AM05 run on NaCl, neutral chlorine vacancy defect, supercell size: 32 atoms, chemical potential limit: Na-rich (remark: doubtful: it includes the strain energy of another functional's geometry) finished: formation enthalpy = 0.78 eV